Calculated properties

According to r²SCAN, CuMg14AlO16 [Pmmm] has a calculated bandgap of 1.24 eV. According to r²SCAN, Ba2Mg5Pb3 [Ibam] has a mass density of 5.50 g/cm3, a formation energy ΔEcp relative to the most competing phases of 39 meV atom⁻¹, a cohesive energy of the solid of 2.52 eV atom⁻¹ and a DOS at EF of 0.25 per eV per atom. At the r²SCAN level, Ti2WO6 [P21/c] shows a formation energy from the elements of -2.90 eV atom⁻¹. According to r²SCAN, the (21-30) surface of Th5CSb3 [P63/mcm] has a surface formation energy of 1.06 J/m². According to r²SCAN+rVV10, ZnZrNb2O8 [P2] has a mass density of 5.63 g/cm3, a formation energy ΔEcp relative to the most competing phases of 19 meV atom⁻¹ and a cohesive energy of the solid of 6.60 eV atom⁻¹. At the r²SCAN+rVV10 level, ordered Hf0.5Zr0.5 [P-6m2] shows a calculated bandgap of 0.00 eV. At the r²SCANh level, SrZn15Si16As16P16 [C2] shows an average volume per atom of 20.4 Å3/atom. According to r²SCAN+U, beta-VTeO4 [P21/c] has a calculated smallest valence-to-conduction band separation at the same k-point of 2.19 eV. According to r²SCAN, Co2Al [P-3m1] has a formation energy from the elements of -0.32 eV atom⁻¹. According to r²SCAN, interstitial Cl in Mg2InSbN4 [Pmn21] has a binding energy of a single interstitial Cl atom of -3.09 eV, a V(host + one Cl atom) − V(host) of 21.5 Å³ and a change in total cell magnetisation on addition of one chlorine atom of 1 μB. According to r²SCAN, the (100) surface of Ba2Bi2O5 [P21/c] has a valence band maximum below the vacuum level of 5.00 eV. At the r²SCAN+rVV10 level, Cs3(CO3)Cl [Pnma] shows a mass density of 3.90 g/cm3, a formation energy ΔEcp relative to the most competing phases of 72 meV atom⁻¹ and a cohesive energy of the solid of 4.44 eV atom⁻¹. At the DD-RSH-CAM with spin-orbit coupling level, zinc metagermanate (ZnGeO3) [C2/c] shows a calculated DD-RSH-CAM Eg(min. direct) − Eg(fundamental) of 0.17 eV. According to r²SCAN, Hf24MnGe15 [Imm2] has a mass density of 12.00 g/cm3, a formation energy ΔEcp relative to the most competing phases of 33 meV atom⁻¹, a cohesive energy of the solid of 6.06 eV atom⁻¹ and a DOS at EF of 0.61 per eV per atom. According to r²SCAN+rVV10, averaged at 300 K, Ga7AlO12 [P-1] has an average effective mass of holes of 4.02 m0. According to rev-vdW-DF2, calcium monocarbide (CaC) [C2/m] has a sliding barrier ΔE_slide of 1.61 meV/Å^2 and a sliding energy barrier (higher value if there are two interlayer gaps) of 1.61 meV/Å^2.